Simulation summary

Task: estimate the DFT (PBEsol) result for LiIrZn2 (Fm-3m).
Answer: average DOS within approximately ±0.2 eV of the Fermi level 0.277 states/eV per atom and ⟨v<sub>F</sub>⟩ 9.018 10⁵ m/s

Task: estimate the r2SCAN meta-GGA result for rhombohedral Zn<sub>2</sub>SeTe (R3m, no. 160) (remark: without LO-TO splitting).
Answer: highest phonon wavenumber at q = 0 (without LO–TO splitting) 210 1/cm

Q: What does DFT (PBE) give for Ga2Al3As5 (R3m)?
A: The atomic volume is 23.6 Å3/atom.

Q: What does DFT (PBE) give for orthorhombic AuCuSn<sub>2</sub> (Imm2, no. 44) (under biaxial strain of -1.5% in the (100) plane)?
A: The unit cell dimension a is 4.419 Å, the b-axis length is 10.53 Å, the cell length c is 7.327 Å, the crystal density is 9.698 g/cm3, the ⟨d<sub>NN</sub>⟩ is 2.665 Å and the minimum distance from Au to its nearest neighbors is 2.632 Å.

Q: What does DFT (PBE) give for orthorhombic WTiC (Pna2<sub>1</sub>, no. 33)?
A: The heat of formation is -0.51 eV atom⁻¹.

Q: What does MACE-MPA-0 (machine-learned potential) give for a sheet of ZrVAs2Cl2?
A: The heat of formation is -0.83 eV atom⁻¹.

Task: estimate the AM05 result for cubic Ca<sub>3</sub>Pb (Pm-3m, no. 221) (+1.6% axial strain in the [001] direction) (remark: doubtful).
Answer: average DOS within approximately ±0.2 eV of the Fermi level 0.298 states/eV per atom

Task: estimate the DFT (PBE) result for NaBiS2 (C2/m).
Answer: atomic volume 24.4 Å3/atom